crystal & symmetry & system & functional & theoretical E$_{g}$ [eV] \\
\hline
Y3Au2Zn & P4/mmm & (110) surface, 12.6 Å film & HSEsol & 0.00 \\
YSc$_{2}$GaO & Cmcm, orthorhombic & - & HSE06 & 0.00 \\